Calculated properties

the reaction CHC(CF3)O* + O* → CC(CF3)O* + OH* on Ru(0001)
functional: RPBE//rev-vdW-DF2
remark: not checked against measurements
ΔE_rxn (species adsorbed separately): 0.54 eV

Mo(321) surface reaction Cp + O → cyclo[CCHCHCHCH] + OH (all species adsorbed)
functional: r2SCAN+rVV10//rev-vdW-DF2
remark: not checked against measurements
ΔE_rxn (species adsorbed separately): 0.50 eV